Calculations on HfTaMoC3 (space group P-3m1) (-2.25% uniaxial strain along [11-20], other dimensions held) with PET-MAD-S 1.6 (machine-learned potential) yield an energy relative to the unstrained cell of 8.425 meV/atom and a uniaxial stress, positive in tension of -10.94 GPa.
With PET-OMat-S (machine-learned potential), we obtain for alpha-strontium disilicide (-4.5% biaxial strain in the (111) plane) an energy relative to the unstrained cell of 39.14 meV/atom and a mean in-plane stress, positive in tension of -5.817 GPa.
Calculations on HfSiO₄ (hafnium(IV) silicate) (space group Cmmm) (+2.4% biaxial strain in the (001) plane, other dimensions held) with PBE yield an energy relative to the unstrained cell of 17.97 meV/atom and a mean in-plane stress, positive in tension of 11.03 GPa.
Calculations on Sn₃S₂Se (space group Immm) (-1% biaxial strain in the (100) plane) with PET-OMAD-S (machine-learned potential) yield an energy relative to the unstrained cell of 1.386 meV/atom and a mean in-plane stress, positive in tension of -0.922 GPa.